At the PBE level, an atomically thin sheet of Cd2PI (fixed Cd2AsI cell) shows an average distance from each atom to its closest neighbor of 2.664 Å, a thickness between the outermost atoms of 4.117 Å and a mean distance between the phosphorus site and the 4 closest atoms of 2.595 Å.